First-principles data

ordered In0.5Al0.5P (space group #115), K substituting for In / HSE / nearest-neighbour distance dNN of K (neighbour: P), charge -2: 2.83 Å / off-centre displacement of the K atom at charge -2: 0.14 Å
pristine TiN(100), C atom (bonded to 2 H, C and Ru) of intact adsorbed RuCpEt(CO)2, at a coverage of 0.86/nm² / r²SCAN on r²SCAN+rVV10 geometries / Bader effective charge of carbon in the ground state: -0.12 e / q_Bader(C) with the core hole (hole charge included): -1.02 e / Bader electrons gained by the adsorbate upon core-hole creation (overestimates the charge transfer): 0.65
one extra Ag atom in phosphosilicate glass whose P:Si atomic ratio is 1:8, lowest-energy site per supercell, averaged over supercells / PBEsol on r²SCAN geometries (remark: not checked against measurements; the glass is a bond-switching model) / (1+/1−) CTL above the VBM: 3.59 eV
low quartz (O2Si), H-P pair (H_i–P_Si), μ_tot(q = +2) = 0 μB, μ_tot(q = +1) = 1 μB / DD-r²SCAN (remark: it has rearranged away from the named sites; one charge is never the lowest (negative U); the pair isn't bound at some charges; one vibration describes it poorly; from an extrapolated curve; such values missed their lab check) / dimensionless Huang–Rhys coupling constant S for the defect relaxing in charge state +1 from its charge +2 geometry: 110
the reaction WO2Cl2* → WO2Cl* + Cl* on Si-terminated tetragonal WSi2(112) precovered with 12.9 O per nm², 1.24 nm² cell / r²SCAN+rVV10//rev-vdW-DF2 (remark: this method puts whole depositions too far uphill; the surface itself rearranges; an adsorbed state may be short-lived; it may split as it lands; the layer rearranges into a higher form than its reference, and a lower one may exist; may include a further rebuilding of the surface) / reaction energy with each species adsorbed separately: -1.73 eV
the reaction CHCHCHCHCHCH* → CHCHCHCHCCH* + H* on W(110) / rev-vdW-DF2 / d(C–H) at the transition state for the bond being cleaved: 1.41 Å / ν‡ (magnitude of the imaginary frequency, fixed slab): 613 cm⁻¹ / net adsorbate charge at the transition state from Bader analysis: -2.27 e / ZPE difference between transition state and initial state: -0.09 eV
M-phase (P21/c) ZrO2 (001) film with 6 layers of metal ions and vacuum on both sides, p(2×1), clean surfaces, 1 substitutional La at Zr sites with 1 F at O sites per 54 Å² cell, dopants in the surface cation layer / one-shot HSE06 on r²SCAN+rVV10 orbitals and geometries (remark: the same calculation in r2SCAN+rVV10 missed its lab check) / relative energy of La at this site vs. the film center (negative if more stable here): -1.856 eV per La
H-terminated 4H-SiC(0001) (one H per top Si) with 1.0 H per nm² replaced by I, cell area 0.98 nm² / r²SCAN+rVV10 (remark: on the hexagonally stacked one of this polytype's two terraces) / avg. Bader partial charge, added I on 1 Si: -0.58 e / mean I-Si bond length for added I bonded to 1 Si: 2.487 Å
monoclinic HfO2 (space group #14), Ta-C pair (Ta_Hf–C_O), charge +3, on the O site with 3 Hf at 2.04 to 2.14 Å, atom: O with 1 C at 1.52 Å, 1 Ta at 2.11 Å and 2 Hf at 2.33 to 2.51 Å, 1.5 Å from the defect / HSE06 ΔSCF on r²SCAN geometries (remark: such values missed their lab check) / oxygen 1s core-electron binding energy minus its value at the same site in the defect-free lattice: 2.34 eV / O 1s core-level shift with respect to the site-averaged pristine bulk value: 2.08 eV
the reaction SiH3Cl* → SiH2Cl* + H* on Si-terminated C54-TiSi2(111) precovered with 5.9 I per nm², 1.36 nm² cell / RPBE//rev-vdW-DF2 (remark: the surface itself rearranges; the layer has a lower arrangement that the search missed; the saddle has no imaginary mode on a rigid slab; the layer rearranges into a higher form than its reference, and a lower one may exist) / reverse activation energy relative to the separately adsorbed products: 0.25 eV
pristine Mo(110), band of the in-plane vibration of H bonded to three Mo (mixed with the up-and-down vibration of H bonded to three Mo; the lower in wavenumber of 2 such; one mode per cell) at the reacting site before the step NMe2* + H* → HNMe2 (earlier: HNMe2 dissociates at a bond to H), simulation cell of 1.1 nm² / GGA-PBEsol (remark: not checked against measurements) / IR intensity per cell with the field normal to the surface: 0.2 km/mol
polar o-HfO2 (Pca21) with 12.5% Y on the cation sublattice in adjacent-site clusters and 3.12% compensating vacancies on the O sublattice, polar–spacer layer exchange pathway, uniform ferroelectric switching in a Hf28Y4O62 supercell at zero stress / GGA-PBEsol (remark: not checked against measurements) / polarisation switching barrier: 54.2 meV per formula unit / energy of the switched state referenced to the as-built state, dopants staying on the same sites: 44.1 meV per formula unit / Ps = ΔP/2 along the c axis: 42.7 μC cm⁻²
clean tantalum (110) surface, ordered monolayer of the phosphonic acid C6H2F5O3P (R-PO(OH)2 → RPO3H* + ½ H2, R = pentafluorophenyl), grafting density 3.26 molecules/nm², 2 per simulation cell / optB88-vdW on rev-vdW-DF2 geometries (remark: this kind of calculation missed its lab check; such changes were mostly too negative; noisy by about 0.05 eV) / work function change upon coating: -1.11 eV
antiparallel AbC AccA stacking of a GaSe-prototype AlSe layer on a HfSe2 layer, atomic planes listed from the bottom, A/B/C for anions, layers strained to share one in-plane unit cell / r²SCAN+rVV10 (remark: not checked against measurements) / interlayer separation measured between the facing planes of atoms: 3.251 Å / potential step ΔV (upper minus lower vacuum): 74.7 mV / interlayer shear mode of rigid layers: 14.2 cm⁻¹ / interlayer breathing mode of rigid layers: 28.5 cm⁻¹ / 2D electron density lost by the bottom layer to the top layer: -1.76 ×10¹² cm⁻²
CTa2 (space group #164), Cr diffusion by exchange with a vacancy, Ta sublattice, paired with V_Ta, rich limits at the elemental references or the onset of spontaneous vacancy formation, other compounds not considered / optB86b-vdW on r²SCAN geometries (remark: the same calculation in r2SCAN missed its lab check; diffusion in real samples may be far faster) / Ta-rich activation energy for diffusion via equilibrium vacancies: 8.29 eV / C-rich activation energy for diffusion via equilibrium vacancies: 7.30 eV
H_i in a-In-Al-Zn-O (In:Al:Zn = 3:1:2), 16 electron-trapping sites sampled, Fermi level at the CBM / HSE06 (relaxed in HSE06) (remark: a learned potential made the glass; not checked against measurements) / percentage of sites whose stable charge state is +1: 100 %
β-Si3N4(0001) surface with 6.0 NH2/nm² and 6.0 NH/nm², reaction N-Si(NCO)3* + NH3 → N-Si(NCO)2(NH2)* + HNCO (co-reactant's ligand exchange; following N-H* + Si(NCO)4 → N-Si(NCO)3* + HNCO; the grafted Si is bonded to one NH of the surface), simulation cell of area 1.50 nm² / HSE06-D3(BJ)//r²SCAN+rVV10 (remark: r2SCAN+rVV10 missed its lab check on barriers; a higher saddle may lie on the way) / energy barrier relative to the adsorbed reactants: 0.53 eV / E(TS) − E(separated reactants): 0.19 eV
a single W adatom on Ir(110) / GGA-PBEsol / closest Ir separation at the diffusion saddle point (lowest-barrier hop): 2.34 Å / height above the topmost atom of the clean surface at the saddle point of the lowest-barrier hop: 0.86 Å / Bader partial charge at the lowest-barrier hop's transition state: 0.92 e / magnitude of the Hirshfeld atomic spin population N↑ − N↓ of the adatom at the easiest hop's saddle point: 0.00 Bohr magnetons
wurtzite GaN (space group #186), Li-Mn pair (Li_i–Mn_Ga), charge +1, spin 2, about C1 symmetry, nucleus: Mn with 4 N at 1.91 to 2.13 Å and 1 Li at 2.35 Å, part of the defect and with the most spin / HSE (remark: transition-metal guests' couplings missed their lab check; the orbital term is left out, and may be large) / ⁵⁵Mn principal hyperfine coupling constant of smallest magnitude: -43.4 MHz / intermediate-magnitude principal value of the ⁵⁵Mn hyperfine tensor: -87.4 MHz / ⁵⁵Mn principal hyperfine coupling constant (largest in magnitude): -120 MHz / contact hyperfine coupling of manganese-55 arising from core spin polarization: -234 MHz
SiH2I2* → SiH2I* + I* on Si-terminated Mo3Si(110) with 5.9 I nm⁻² preadsorbed, A = 1.35 nm² / harmonic transition-state theory on optB88-vdW//rev-vdW-DF2 (remark: the same calculation in rev-vdW-DF2 missed its lab check on clean surfaces' barriers; only an estimate, as no saddle converged) / 200 °C forward rate constant, log10(k/s⁻¹): -6.7 / 300 °C forward rate constant, log10(k/s⁻¹): -3.4 / 400 °C forward rate constant, log10(k/s⁻¹): -1.1 / log10 of the reverse rate coefficient in s⁻¹ per surface site at 300 °C, for unit coverages of the reacting species: 9.7
diamond (C), Be–vacancy pair (V_C–Be_C), charge +1, spin 1/2, about Cs symmetry, nucleus: C with 3 C at 1.50 to 1.51 Å and 1 Be at 2.03 Å, with the most spin / PBEsol on HSE06 geometries (remark: may not be the lowest state of this charge) / ¹³C Fermi contact term a: 45.3 MHz / axial component b of the carbon-13 hyperfine tensor (A∥ = a + 2b): 21.0 MHz / Voronoi spin population of the atom: 0.188 electrons
Ge dangling bond backed by two Si and one Ge near the interface of SiO2 on relaxed Si0.5Ge0.5(001), 1.4 Å into the Si0.5Ge0.5 from interface 1, total charge +1, reaction: Ge-H → bare Ge + H in a nearby bond / HISS (remark: one path at one site in one model; the same calculation in HSE06 missed its lab check) / energy of the transition state relative to the final state: 0.64 eV
amorphous Ga-Zn-O with Ga:Zn = 1:2, Zn atom (bonded to 4 O; 3.89 Å from the defect) at interstitial H (charge +1; as a hydroxyl; nearest metals Zn at 2.4 Å, Zn at 2.5 Å, Ga at 2.6 Å, Zn at 2.7 Å and Ga at 3.4 Å) / HSE06 on r²SCAN geometries (remark: such values missed their lab check; a learned potential made the glass; includes a lasting rearrangement of the glass) / ⁶⁷Zn quadrupole coupling constant (C_Q): -18.9 MHz
cubic In2O3, Tc substituting for In, charge +2, spin 1, on the In site with 6 O at a mean 2.19 Å, about C2 symmetry, nucleus: In with 6 O at 2.15 to 2.34 Å, 3.4 Å from the atom with the most spin, mean of 2 alike / HSE (remark: the isotropic part lacks core polarization) / principal ¹¹⁵In hyperfine coupling constant of smallest magnitude: 55.1 MHz / ¹¹⁵In A-tensor principal component (middle in magnitude): 55.4 MHz / principal ¹¹⁵In hyperfine coupling constant of largest magnitude: 60.6 MHz